Within r2SCAN + T-matrix and Boltzmann transport, silicon at the tellurium position (Si<sub>Te</sub>) in sphalerite zinc telluride (1×10²⁰ cm⁻³ of defects in the -2 charge state, neglecting phonon-carrier scattering) (remark: this method missed its lab check on dopants that give free carriers; the defect's scattering is probably a little low; the change in the bonds probably reaches beyond the atoms calculated) is found to have a κ<sub>L</sub> reduction at 300 K of 23 % and an additional thermal resistivity at 300 K of 17 m K/kW.